First-principles data

* N on O's site near the interface of amorphous SiO<sub>2</sub> on amorphous InGaZnO<sub>4</sub> (model 2), 6.4 Å into the amorphous InGaZnO4 from interface 1: DFT-HSE06 (remark: one site in one model; a metastable level; includes a wider rearrangement of the stack; an unsure charge correction; this method missed its lab check) thermodynamic transition level ε(+3/+2) relative to the valence band maximum of amorphous InGaZnO<sub>4</sub> 1.58 eV